{"compound": "θ-alumina", "system": "(1 1 0)-oriented surface, 11.4 Å film", "measured": "bulk Al2O3 (hR10, R-3c): band gap = 8.7 eV (ceramic, >99% purity)", "method": "HSE06@PBE", "computed Eg (direct) [eV]": 5.042}
{"compound": "NiAl₆", "space_group": "#166", "system": "(11-20)-oriented surface, 7.1 Å film", "method": "PBEsol", "⟨dNN⟩ [Å]": 2.595, "film thickness measured between the outermost atomic centers [Å]": 5.654, "minimum distance between any two atoms [Å]": 2.319}
{"compound": "PdCo₂Si₆", "space_group": "#164", "system": "(10-11)-oriented surface, 9.3 Å film", "method": "LDA", "vacuum work function [eV]": 5.3}
{"compound": "Ge2SSe", "system": "sheet", "method": "PBE", "E_vac − E_VBM [eV]": 4.4}
{"compound": "rammelsbergite (nickel diarsenide)", "space_group": "#58", "system": "(0 1 0)-oriented surface, 14.4 Å film", "method": "PBE", "vacuum work function [eV]": 4.7}
{"compound": "MoSBr", "space_group": "#216", "system": "(0 0 1)-oriented surface, 15.1 Å film", "method": "PET-OMat-S (machine-learned potential)", "E_surf [J/m²]": 0.2}
{"compound": "HInO₂", "space_group": "#31", "system": "neutral indium vacancy defect, 32-atom cell", "method": "HSE06+D3(BJ)", "computed occupied-unoccupied gap [eV]": 1.651, "total spin moment per cell [μ_B]": 3, "maximum site-projected spin moment [μ_B]": 0.630}
{"compound": "ordered Sc₀.₂₅Al₀.₇₅N", "space_group": "#25", "system": "substitutional tin on the aluminum site (site 2 of 2), 1 in 12", "method": "PET-OMat-S (machine-learned potential)", "energy of substitution [eV]": 3.4}